Computed values

optB88-vdW//rev-vdW-DF2 gives OSiO adsorbed on Rh(211) (remark: the same calculation in rev-vdW-DF2 missed its lab check) a ΔE_form with H2O, SiH4 and H2 gases as the energy reference of -2.81 eV.
DFT-HSE06 predicts that HfCu2P2 (P-3m1, trigonal) (r2SCAN structure) has an average Fermi velocity of 7.03 ×10⁵ m/s.
transition-state theory on ωB97M-V//r²SCAN+rVV10 predicts that the ligand transfer F* + TiCl4 → Cl* + TiFCl3, which hands Cl to a top Al atom (originally bonded to 5 F) on (11-20) facet of α-AlF3 (1.39 nm² cell) (remark: r2SCAN+rVV10 missed its lab check on barriers; a higher saddle may lie on the way; a ligand has nearly transferred in the adsorbed state; a lower path may exist; the products lie above the transition state) has a log10 k (k in s⁻¹) at 150 °C, starting from the adsorbed state of 7.1, a log10 k (k in s⁻¹) at 250 °C, starting from the adsorbed state of 8.0 and a log10 k (k in s⁻¹) at 350 °C, starting from the adsorbed state of 8.6.
PBE0-D3(BJ)/SMD//B3LYP-D4 predicts that the aqueous cleavage of the Si-O bond of Si(OH)3-OGe(OH)3 (a cluster model of SiGe's oxide) by acid hydrolysis with H3O⁺ (3 further explicit waters, etchant at 1 mol/L, associative path) (remark: this method missed its lab check; in ωB97M-V/SMD it lies below a neighboring minimum, so is no barrier from that side; probably too high, as the hydronium must stay beside the bond) has a relative Gibbs energy of TS2 (hydrogen transfer, 25 °C, separated reactants as zero) of 72.7 kJ mol⁻¹ and a free energy at 25 °C of the third activated complex (cleavage of the Si-O bond) with the separated reactants taken as zero of 83.2 kJ mol⁻¹.